First-principles data

r²SCAN+rVV10 gives intermetallic Ca₂InBi₅ [Cmmm] a reflectivity (450 nm) of 67 %, a reflectivity (550 nm) of 75 %, a reflectivity (633 nm) of 79 % and a reflectivity (650 nm) of 79 %.
r²SCAN+rVV10 gives intermetallic Rh₄InBi₁₂ [Im-3] a reflectivity (450 nm) of 61 %, a reflectivity (550 nm) of 63 %, a reflectivity (633 nm) of 62 % and a reflectivity (650 nm) of 63 %.
DFT (r2SCAN) gives MnFe2 [I41/amd] a reflectivity (450 nm) of 53 %, a reflectivity (550 nm) of 61 %, a reflectivity (633 nm) of 63 % and a reflectivity (650 nm) of 63 %.
DFT (r2SCAN) predicts that magnesium palladium platinum silicide (Mg₂PdPt₃Si₄) [P-4m2] has a reflectivity (450 nm) of 53 %, a reflectivity (550 nm) of 56 %, a reflectivity (633 nm) of 56 % and a reflectivity (650 nm) of 55 %.
DFT (r2SCAN) predicts that intermetallic CaPtInSn [Amm2] has a reflectivity (450 nm) of 53 %, a reflectivity (550 nm) of 52 %, a reflectivity (633 nm) of 52 % and a reflectivity (650 nm) of 52 %.
DFT (r2SCAN) gives tantalum nickel silicide (Ta₃Ni₂Si) [Fd-3m] a reflectivity (450 nm) of 52 %, a reflectivity (550 nm) of 53 %, a reflectivity (633 nm) of 56 % and a reflectivity (650 nm) of 56 %.
DFT (r2SCAN) gives intermetallic Sr₂RhPtGa₄ [Amm2] a reflectivity (450 nm) of 38 %, a reflectivity (550 nm) of 54 %, a reflectivity (633 nm) of 64 % and a reflectivity (650 nm) of 64 %.
DFT (r2SCAN) gives intermetallic Zr₃Zn₂ [C2/m] a reflectivity (450 nm) of 55 %, a reflectivity (550 nm) of 55 %, a reflectivity (633 nm) of 55 % and a reflectivity (650 nm) of 55 %.